We ran rev-vdW-DF2//r²SCAN+rVV10 on the reaction HF(g) → HF(surface, split or whole) on β-Si$_3$N$_4$(0001) slab functionalized with F (6.0 nm⁻²) and NH (6.0 nm⁻²), with HF subsequently adsorbed at 2.7 nm⁻² (1.50 nm² surface cell) (remark: not checked against measurements; a rebuilt layer, which a real surface needn't reach) and found that its average reaction energy from zero to this coverage is -0.89 eV and its average reaction energy from 1.3 per nm² to this coverage is -0.97 eV.

When interstitial H in amorphous In-Ga-Zn oxide (In:Ga:Zn = 1:3:6) (mean over sites) is calculated with HSE06 (relaxed in HSE06) (remark: a learned potential made the glass; not checked against measurements; some of its traps are shallow in r2SCAN, and may ionise in a larger cell), the relative energy of OH beside two trapped electrons with respect to the hydride (q = -1) is -0.29 eV.

We ran HSE06 on r²SCAN geometries on a Zn atom (bonded to 4 O at 1.93 to 2.05 Å) in In-Ga-Zn oxide (amorphous, 2:2:1 metal atomic ratio) (pristine structure from quench run 5) (remark: such values missed their lab check; a learned potential made the glass) and found that its ⁶⁷Zn quadrupolar coupling constant C_Q is -11.7 MHz.

We ran HSE on interstitial H in non-crystalline In-Ga oxide of metal ratio In:Ga = 1:5 (remark: a learned potential made the glass; not checked against measurements; some of its traps are shallow in r2SCAN, and may ionise in a larger cell) and found that its standard deviation over sites of the energy difference ΔE (hydroxyl adjacent to two trapped electrons minus hydride) at charge -1 is 0.31 eV.